Compound; System; Theory; Remark; log10 of the reactive uptake coefficient at 300 °C, excluding site blocking by the layer
CH3CH(CH3)OH(a) → CH3C(CH3)OH(a) + H(a) on Ru(0001) precovered with 1.3 2,3-dimethylbutadiene/nm²; 1.59 nm² cell, dmbd: 2,3-dimethylbutadiene; harmonic transition-state theory on optB88-vdW//rev-vdW-DF2; "the same calculation in rev-vdW-DF2 missed its lab check on clean surfaces' barriers; any barrier to entering the layer is left out; may be too fast, as any rise to the separated fragments isn't counted"; -2.9